1. W3MoIr2Cu2 (Pm, No. 6), +3% (010) biaxial strain, out-of-plane dimension fixed: PBEsol electronic density of states near the Fermi level (within about 0.2 eV) 0.764 states/eV per atom, energy relative to the unstrained structure 49.29 meV per atom, mean in-plane stress σ_∥ (positive = tensile) 17.26 GPa
2. RhNiAl2 (P4/mmm, No. 123), at a pressure of 4.5 GPa: PBE electronic density of states near the Fermi level (within about 0.2 eV) 0.423 states/eV per atom, avg. Fermi velocity v_F 4.745 10⁵ m/s
3. ZrTaVSi6 (P2), -0.75% uniaxial strain along [010]: r2SCAN electronic density of states near the Fermi level (within about 0.2 eV) 0.246 states/eV per atom, energy relative to the unstrained structure 1.137 meV per atom, uniaxial tensile stress (negative in compression) -3.228 GPa
4. ZrTi3Si2Ge2 (Pmm2, No. 25): r2SCAN electronic density of states near the Fermi level (within about 0.2 eV) 0.428 states/eV per atom
5. CoAuIn4 (R-3m), +2.4% biaxial strain in the (10-10) plane: rSCAN electronic density of states near the Fermi level (within about 0.2 eV) 0.576 states/eV per atom, energy relative to the unstrained structure 8.980 meV per atom, mean in-plane stress σ_∥ (positive = tensile) 2.777 GPa
6. CaHfH6 (R-3m, No. 166): r2SCAN electronic density of states near the Fermi level (within about 0.2 eV) 0.053 states/eV per atom
7. LiAu2As2 (I4/mmm, No. 139), same cell size and shape as LiAu2P2: r2SCAN electronic density of states near the Fermi level (within about 0.2 eV) 0.199 states/eV per atom
8. IrCoSi2 (Pmn21, No. 31), same cell size and shape as IrPtSi2: LDA electronic density of states near the Fermi level (within about 0.2 eV) 0.796 states/eV per atom
9. CdZn2As2 (P-42m, No. 111), same cell size and shape as CdZn2P2: PBEsol (remark: doubtful) electronic density of states near the Fermi level (within about 0.2 eV) 0.125 states/eV per atom
10. PdAu3 (Pm-3m, No. 221), same cell size and shape as NiAu3: PBE electronic density of states near the Fermi level (within about 0.2 eV) 0.340 states/eV per atom
11. CdPbH3F3 (Pmmm, No. 47): PBE electronic density of states near the Fermi level (within about 0.2 eV) 0.175 states/eV per atom
12. Li4SnSiP4 (Amm2, No. 38): SCAN electronic density of states near the Fermi level (within about 0.2 eV) 0.198 states/eV per atom
13. TaPb2CGe2 (P3m1), at 1 GPa: SCAN electronic density of states near the Fermi level (within about 0.2 eV) 0.422 states/eV per atom
14. Ta6AgAl (Pm-3, No. 200), +0.75% isotropic strain within the (001) plane: SCAN electronic density of states near the Fermi level (within about 0.2 eV) 1.272 states/eV per atom
15. HfW2MoN4 (P-6m2): PBE electronic density of states near the Fermi level (within about 0.2 eV) 0.390 states/eV per atom
16. CaF2-type CoSi2: PBE electronic density of states near the Fermi level (within about 0.2 eV) 0.350 states/eV per atom, avg. Fermi velocity v_F 7.363 10⁵ m/s, modulus of rigidity (Hill average) 66.19 GPa, Hill Young's modulus E_H 176.8 GPa, C11 238.0 GPa, C12 149.5 GPa; vs experiment: Young's modulus 160 GPa, C11 225 GPa (single crystal, 298 K, ultrasonic), C12 138 GPa (single crystal, 298 K, ultrasonic)
17. PtNi5 (P2/m): optB88-vdW electronic density of states near the Fermi level (within about 0.2 eV) 1.681 states/eV per atom, spin polarisation near the Fermi level -74.92 %, maximum local spin moment 0.697 Bohr magnetons
18. TiBiO3 (Pm-3m): LAK electronic density of states near the Fermi level (within about 0.2 eV) 0.513 states/eV per atom
19. HfNiSi2 (Pmn21, No. 31): r2SCAN electronic density of states near the Fermi level (within about 0.2 eV) 0.271 states/eV per atom
20. Ag4SbAs (P4mm, No. 99), -3% strain applied along the [100] axis: PBE electronic density of states near the Fermi level (within about 0.2 eV) 0.416 states/eV per atom, energy relative to the unstrained structure 1.598 meV per atom, uniaxial tensile stress (negative in compression) -0.887 GPa
21. Pt2PdNiSi4 (Pm, No. 6), at a pressure of 4 GPa: LDA electronic density of states near the Fermi level (within about 0.2 eV) 0.271 states/eV per atom
22. Ge2TaAsTe5 (P3m1, No. 156): r2SCAN+rVV10 electronic density of states near the Fermi level (within about 0.2 eV) 0.581 states/eV per atom
23. NiAs-type TiSb (P63/mmc, No. 194), +1% strain applied along the [0001] axis: LDA electronic density of states near the Fermi level (within about 0.2 eV) 0.923 states/eV per atom, avg. Fermi velocity v_F 2.532 10⁵ m/s, energy relative to the unstrained structure 0.635 meV per atom, uniaxial tensile stress (negative in compression) 0.679 GPa
24. PbNdV2O5 (P4/mmm, No. 123): PBEsol electronic density of states near the Fermi level (within about 0.2 eV) 1.003 states/eV per atom, spin polarisation near the Fermi level 58.35 %, maximum local spin moment 2.953 Bohr magnetons